{"compound": "perovskite F₃KNi", "space_group": "No. 221", "system": "In replacing Ni, 1 out of 6", "method": "HSE06", "remark": "doubtful: the moment doesn't fit the electron count, so bands are partly filled on this k-mesh", "computed largest Eg near the Fermi energy [eV]": 4.298, "computed energy of the lowest unoccupied state relative to the highest occupied state [eV]": 0.000, "net μ_spin per cell [μB]": 1.5, "largest atomic spin magnetic moment [μB]": 1.768, "expt.": "undoped F3KNi (cubic perovskite, Pm-3m): band gap = 6.2 eV (approximate value)"}
{"compound": "Cd₃MgO₆Zn₂", "space_group": "No. 6", "method": "HSE06", "computed largest Eg near the Fermi energy [eV]": 1.650, "computed energy of the lowest unoccupied state relative to the highest occupied state [eV]": 1.650}
{"compound": "B₂O₆SnTi", "space_group": "No. 148", "method": "DD-r2SCANH", "computed largest Eg near the Fermi energy [eV]": 3.591, "computed energy of the lowest unoccupied state relative to the highest occupied state [eV]": 3.591}
{"compound": "Br₂Cd", "system": "free-standing 2D crystal", "method": "r2SCAN", "computed largest Eg near the Fermi energy [eV]": 3.970, "computed energy of the lowest unoccupied state relative to the highest occupied state [eV]": 3.970}
{"compound": "Hg₂S₄Si", "space_group": "No. 82", "system": "Al replacing Hg (site 2 of 2), 1 out of 10", "method": "PBEsol", "computed largest Eg near the Fermi energy [eV]": 1.335, "computed energy of the lowest unoccupied state relative to the highest occupied state [eV]": 0.000}
{"compound": "In3AlAs2Sb2", "space_group": "P1", "method": "r2SCAN0", "computed largest Eg near the Fermi energy [eV]": 1.502, "computed energy of the lowest unoccupied state relative to the highest occupied state [eV]": 1.502}
{"compound": "Zn8Se3Te5", "space_group": "P3m1", "system": "Sb substituting for Se (site 3 of 3), 1 in 9", "method": "r2SCAN", "remark": "doubtful", "computed largest Eg near the Fermi energy [eV]": 0.921}
{"compound": "Na2PtTe2", "space_group": "Cmc21", "system": "neutral Te vacancy (7-fold site), 30-atom cell", "method": "DD-r2SCANH", "computed largest Eg near the Fermi energy [eV]": 0.960, "computed energy of the lowest unoccupied state relative to the highest occupied state [eV]": 0.960}